Calculated properties

BiCdO2At (P2_1/m) by r2SCAN meta-GGA → r2SCAN gap without SOC 2.01 eV
Hf2ZrPt9 (P4/mmm) by r2SCAN meta-GGA → formation energy per atom -1.13 eV per atom